Computed values

[RPBE//rev-vdW-DF2] decomposition of adsorbed NH₂NH to adsorbed NH₂ and adsorbed NH on the Ir(111) surface: reaction barrier measured from the adsorbed reactant = 0.63 eV
[r2SCAN+rVV10//rev-vdW-DF2] reaction Ti(CH3CH(CH3)O)3(NH2)* → Ti(CH3CH(CH3)O)2(NH2)* + CH3CH(CH3)O* on N/Ti-terminated TiN(100) (remark: the same calculation in rev-vdW-DF2 missed its lab check): reaction barrier measured from the adsorbed reactant = 1.82 eV
[RPBE//rev-vdW-DF2] reaction cyclo[C(C(C)(CH))CHCHCCHCH]* → CHCHC(C(C)(CH))CHCHC* on Ru(10-11): reaction barrier measured from the adsorbed reactant = 1.06 eV
[RPBE//rev-vdW-DF2] the reaction cyclo[C(CHCH)CHCHCHCH]* → cyclo[C(CHC)CHCHCHCH]* + H* on Rh(111): reaction barrier measured from the adsorbed reactant = 0.59 eV
[optB88-vdW//rev-vdW-DF2] CH₂C(O)CHCCH* → CH₂CCHCCH* + O* on Mo(110) (remark: the same calculation in rev-vdW-DF2 missed its lab check): reaction barrier measured from the adsorbed reactant = 0.82 eV
[optB88-vdW//rev-vdW-DF2] elementary step MoO₂(NH₂)Cl₂* → MoO₂(HCl)(NH)Cl* on β-Mo₂N(001) with Mo/N termination (remark: the same calculation in rev-vdW-DF2 missed its lab check): reaction barrier measured from the adsorbed reactant = 1.47 eV
[RPBE//rev-vdW-DF2] the reaction CH2C(CH2)NH2* → CH2C(CH2)NH* + H* on Ni-terminated δ-Ni2Si(100) (axes b < a < c): reaction barrier measured from the adsorbed reactant = 1.36 eV
[optB88-vdW//rev-vdW-DF2] reaction Al(CH3)* → Al* + CH3* on Al-terminated RuAl(100) (remark: the same calculation in rev-vdW-DF2 missed its lab check): reaction barrier measured from the adsorbed reactant = 0.11 eV
[optB88-vdW//rev-vdW-DF2] AlH(CH₃)₂Cl(a) → AlH(CH₃)₂(a) + Cl(a) on IrAl(110)-Al/Ir (remark: the same calculation in rev-vdW-DF2 missed its lab check; a bond is so stretched that an adsorbate may be little more than its pieces): reaction barrier measured from the adsorbed reactant = 0.39 eV
[RPBE//rev-vdW-DF2] surface reaction SiCl₂OCH(CH₂N(CH₃)₂)(CH₃)(ads) → SiClOCH(CH₂N(CH₃)₂)(CH₃)(ads) + Cl(ads) on NiSi₂(111) with Si termination: reaction barrier measured from the adsorbed reactant = 0.85 eV
[r2SCAN+rVV10//rev-vdW-DF2] Ta(NH₃)I* decomposition to TaI* and NH₃* over the N-terminated (101̄1) facet of epsilon-TaN (remark: the same calculation in rev-vdW-DF2 missed its lab check): reaction barrier measured from the adsorbed reactant = 0.66 eV